We ran rSCAN on Ti5W3 [#65] and found that its electronic DOS in a window of about ±0.2 eV centered on the Fermi energy is 1.149 states/eV per atom.
When NbNi2O7P [#8] is calculated with MACE-MPA-0 (machine-learned potential) (remark: not the ground state), the frequency of the lowest Γ-point optical mode (negative values denote imaginary frequencies) is 95.79 cm-1.
We ran rev-vdW-DF2 on Ti2GaP [Cmcm] and found that its calculated band gap is 0.00 eV.
We ran PET-OMat-S (machine-learned potential) on AuC4N4Na3 [#161] (remark: without LO-TO splitting) and found that its ω_max(Γ) is 2121 cm-1.
When Ir7Ti [#225] is calculated with GFN1-xTB (tight binding) (remark: without LO-TO splitting), the ω_max(Γ) is 172 cm-1.
When K4Li3NaS2Se2 [#42] is calculated with LDA, the volume per atom is 22.3 Å³/atom.
When As2Ir2Sr [#139] is calculated with r2SCAN (remark: without LO-TO splitting), the ω_max(Γ) is 266 cm-1.
We ran PBEsol on Mo3Rh2Pt [P4/mmm] and found that its electronic DOS in a window of about ±0.2 eV centered on the Fermi energy is 0.607 states/eV per atom, its Voigt–Reuss–Hill shear modulus is 164.9 GPa, its Young's modulus (Voigt–Reuss–Hill average) is 418.1 GPa, its c11 is 609.0 GPa, its c12 is 85.21 GPa and its c13 is 204.7 GPa.
We ran PBEsol on AgAu2In [#25] (remark: without LO-TO splitting) and found that its ω_max(Γ) is 155 cm-1.
When CsKH2I4 [I422] is calculated with LDA, the volume per atom is 34.5 Å³/atom.
When As2Ga3Sb [#31] (on the lattice of Al3As2Sb) is calculated with PBEsol+D3(BJ), the calculated band gap is 0.00 eV.
When copper tantalum selenide (Cu3TaSe4) [#215] is calculated with PBEsol, the heat of formation is -0.29 eV/atom.
When Pb3Si11 [#119] is calculated with PET-OMat-S (machine-learned potential), the Voigt–Reuss–Hill shear modulus is 33.75 GPa, the Young's modulus (Voigt–Reuss–Hill average) is 85.90 GPa, the c11 is 111.9 GPa, the c12 is 32.22 GPa, the c13 is 46.60 GPa and the c33 is 92.12 GPa.
When BClMg2N2 [#15] (on the lattice of Mg2BN2Br) is calculated with B3LYP, the calculated band gap is 4.93 eV.
We ran r2SCAN+D3(BJ)-ATM on NScZr [#187] and found that its calculated band gap is 0.00 eV.
We ran rVV10 on BrGaS [#12] (on the lattice of AlSBr) and found that its frequency of the lowest Γ-point optical mode (negative values denote imaginary frequencies) is 40.93 cm-1.
We ran LDA on As2Sn2TiZr [#99] (on the lattice of TiZrSn2Sb2) and found that its electronic DOS in a window of about ±0.2 eV centered on the Fermi energy is 0.564 states/eV per atom.
We ran PBEsol on zirconium monotelluride (ZrTe) [#187] and found that its average Fermi velocity is 2.691 10⁵ m/s.
When Ge8SiC [Imm2] (-1.2% biaxial strain in the (001) plane) is calculated with r2SCAN+D3(BJ)-ATM, the electronic DOS in a window of about ±0.2 eV centered on the Fermi energy is 0.050 states/eV per atom.
When Cd2PbS3 [#186] is calculated with HSE06, the calculated density is 5.128 g/cm³, the mean distance to the closest neighbouring atom is 2.594 Å, the lattice parameter a is 4.214 Å, the unit cell dimension c is 22.24 Å and the ⟨d⟩ from the Pb site to its 4 NNs is 2.849 Å.
When GeInN2Ta4 [#187] is calculated with optB86b-vdW, the heat of formation is -0.58 eV/atom.
We ran HSE06 on AlAsGaIn2Sb3 [#1] and found that its calculated band gap is 0.77 eV.
When AlCd2 [#65] is calculated with HSE06, the frequency of the lowest Γ-point optical mode (negative values denote imaginary frequencies) is 48.34 cm-1.
When InAlGa2TeSe3 [Cm] (+0.8% biaxial strain in the (100) plane) is calculated with B1WC, the calculated band gap is 1.29 eV.